Computed values

According to r²SCAN, L10 NiCu has an energy of formation of 0.08 eV per atom.

According to r²SCAN, V6MnGe (Pm-3) has an energy of formation of -0.23 eV per atom.

According to r²SCAN, Hf6Sn2P (P-62m) has an energy of formation of -0.66 eV per atom.

According to r²SCAN+U, CrSnTaO6 (P-31c) has an energy of formation of -2.40 eV per atom.